Simulation summary

NaScAg2Cl6 (space group R3), at 6 GPa / MACE-MPA-0 (machine-learned potential) / incompressibility 56 GPa
SrMnNiSi2 (space group C2) / DFT-PBEsol / density of states within about 0.4 eV of the Fermi energy 0.640 states/eV per atom / spin polarization around the Fermi energy -13.74 % / maximum atom-resolved spin moment 1.690 μ_B